When CrMo<sub>2</sub>Fe<sub>6</sub>Si<sub>3</sub> in Immm is calculated with MACE-MPA-0 (machine-learned potential), the shear modulus (Hill average) is 75.64 GPa, the Young's modulus (Hill average) is 206.5 GPa, the highest zone-centre vibration of the computed cell is 344.1 cm⁻¹, the Poisson's ratio (Hill average) is 0.365, the longitudinal speed of sound in a polycrystal is 6.667 km/s and the transverse speed of sound in a polycrystal is 3.076 km/s. We ran PET-OMat-S (machine-learned potential) on ScPt<sub>2</sub>In in P6<sub>3</sub>/mmc and found that its shear modulus (Hill average) is 30.45 GPa, its Young's modulus (Hill average) is 84.91 GPa, its elastic constant C11 is 198.6 GPa, its elastic constant C12 is 119.1 GPa, its elastic constant C13 is 100.2 GPa and its elastic constant C33 is 176.7 GPa. We ran DFT (PBEsol) on InBN<sub>2</sub> in I-42d and found that its shear modulus (Hill average) is 124.2 GPa, its Young's modulus (Hill average) is 315.6 GPa, its elastic constant C11 is 418.3 GPa, its elastic constant C12 is 143.6 GPa and its elastic constant C13 is 184.2 GPa. When Zn<sub>5</sub>SSe<sub>2</sub>Te<sub>2</sub> in R3m is calculated with Stillinger-Weber (force field), the shear modulus (Hill average) is 35.47 GPa, the Young's modulus (Hill average) is 93.68 GPa, the elastic constant C11 is 154.8 GPa, the elastic constant C12 is 72.67 GPa, the elastic constant C13 is 53.71 GPa and the elastic constant C33 is 123.0 GPa. When Hf<sub>2</sub>TiRh<sub>3</sub> in P4/mmm is calculated with PET-OMat-S (machine-learned potential), the shear modulus (Hill average) is 41.77 GPa, the Young's modulus (Hill average) is 116.2 GPa, the elastic constant C11 is 213.6 GPa, the elastic constant C12 is 156.2 GPa, the elastic constant C13 is 156.8 GPa and the elastic constant C33 is 246.5 GPa. When InGaNAs in R3m is calculated with MACE-MPA-0 (machine-learned potential), the shear modulus (Hill average) is 23.53 GPa, the Young's modulus (Hill average) is 63.82 GPa, the elastic constant C11 is 100.8 GPa, the elastic constant C12 is 56.86 GPa, the elastic constant C13 is 54.18 GPa and the elastic constant C33 is 138.1 GPa. We ran PET-OMat-S (machine-learned potential) on Zr<sub>5</sub>C<sub>2</sub>N<sub>3</sub> in P-6m2 and found that its shear modulus (Hill average) is 61.76 GPa, its Young's modulus (Hill average) is 168.0 GPa, its elastic constant C11 is 337.1 GPa, its elastic constant C12 is 134.3 GPa, its elastic constant C13 is 85.56 GPa and its elastic constant C33 is 528.7 GPa. When CdHg<sub>2</sub>ZnTe<sub>3</sub>S in Pm is calculated with DFT (PBEsol), the shear modulus (Hill average) is 15.33 GPa, the Young's modulus (Hill average) is 41.37 GPa, the highest zone-centre vibration of the computed cell is 258.1 cm⁻¹, the energy of mixing from CdHg2ZnTe4 and CdHg2ZnS4 in the Amm2 structure is 30.05 meV/atom, the Poisson's ratio (Hill average) is 0.349 and the longitudinal speed of sound in a polycrystal is 3.114 km/s.